First-principles data

- non-crystalline WO3, reaction W-O + H2S → W-SH + H-O of one molecule with one W-O bond, at one 1.81 Å bond picked as typical, with the attacked W bonded to 4 O, and the leaving O to 2 W at an angle of 124° to the bond: r2SCAN+rVV10 (remark: this method missed its lab check on reaction energies; a learned potential made the glass; its cells are open ones, with large voids; the search is unsure in glasses with a metal; the attacked bond doesn't fully break) G(products) − G(reactants) at 25 °C with each gas at 1 bar 0.79 eV, G(products) − G(reactants) at 400 °C with each gas at 1 bar 1.39 eV, G(products) − G(reactants) at 900 °C with each gas at 1 bar 2.14 eV
- amorphous Hf2Si2O5N2, reaction Hf-O + NH3 → Hf-NH2 + H-O of one molecule with one Hf-O bond, at one 1.89 Å bond picked as typical, with the attacked Hf bonded to 3 O and 2 N, and the leaving O to 1 Si and 1 Hf at an angle of 157° to the bond: r2SCAN+rVV10 (remark: this method missed its lab check on reaction energies; a learned potential made the glass; the search is unsure in glasses with a metal; the attacked bond doesn't fully break) G(products) − G(reactants) at 25 °C with each gas at 1 bar 1.61 eV, G(products) − G(reactants) at 400 °C with each gas at 1 bar 2.24 eV, G(products) − G(reactants) at 900 °C with each gas at 1 bar 3.03 eV